With HSE, we obtain for the Be-C pair (Be_B–C_N) in hexagonal boron nitride (at the measured lattice, charge +1, spin 1/2, about Cs symmetry, nucleus: B with 3 N at 1.44 to 1.46 Å, 1.46 Å from the atom with the most spin, mean of 2 alike, the lower in isotropic coupling's size of 2 such) (remark: in a test radical the isotropic part was over 25% off the all-electron value) a ¹¹B Fermi contact term A_iso of -11.1 MHz and a b(¹¹B) (A∥ = a + 2b) of 2.88 MHz.